DFT results

## a single Mo adatom on Co(0001) with Ru in a quarter of its top layer
RPBE results
remark: the added element's arrangement is assumed
nearest-neighbor Co distance at the saddle point of the minimum-barrier hop: 2.19 Å
saddle-point height over the outermost atom of the clean surface, lowest-energy hopping path: 1.69 Å
q_Bader at the saddle point of the easiest hop: 0.41 e
magnitude of the adatom's Hirshfeld spin moment at the transition state of the lowest-barrier hop: 1.00 μ_B